Simulation summary

NiSi₂P₃ in Imm2 by DFT-PBE => formation energy from the elements -0.29 eV per atom
SeS₂ in C2, treated as non-magnetic by DFT-PBE => calculated smallest direct gap 2.13 eV
SiCH₅Cl in Cmc2₁ by r2SCAN+D4 => formation energy from the elements -0.37 eV per atom
TlAlTe₂ in I4/mcm by r2SCAN+rVV10 => crystallographic density Dx 6.52 g/cm3, atomisation energy per atom 3.33 eV per atom
pseudobrookite MgTi₂O₅ by G0W0@r2SCAN, before the exciton => calculated G₀W₀ quasiparticle gap (excitonic effects neglected) 4.92 eV
Li₂Ag₇Al₃ in I4/mmm by DFT (r2SCAN) => crystallographic density Dx 7.39 g/cm3, formation energy with respect to competing phases 13 meV atom⁻¹, atomisation energy per atom 2.99 eV per atom, density of states at the Fermi energy 0.27 per eV per atom
K2NiMnO4 in I-4 by DFT (r2SCAN) => highest magnetic moment on any atom 2.65 μ_B, magnetisation μ0M 0.10 T, absolute spin polarisation at the Fermi level 100 %
Na₃Pb₅ in I4₁22 by DFT (r2SCAN) => formation energy from the elements -0.19 eV per atom